Simulation summary

| Compound | Method | Remark | Result |
|---|---|---|---|
| CH3NHC adsorbed on Ru(10-11) | r2SCAN+rVV10//rev-vdW-DF2 | the same calculation in rev-vdW-DF2 missed its lab check | formation energy (against CH4(g), NH3(g) and H2(g)) 1.10 eV |
| Mo(110) with adsorbed cyclo-CH2CH2CH2CHCHCH | optB88-vdW//rev-vdW-DF2 | the same calculation in rev-vdW-DF2 missed its lab check | formation energy (against CH4(g) and H2(g)) 3.77 eV |